Computed values

Within PBEsol, In<sub>2</sub>GaN<sub>3</sub> (space group I4/mmm, #139) is found to have a volume of 11.6 Å³ per atom.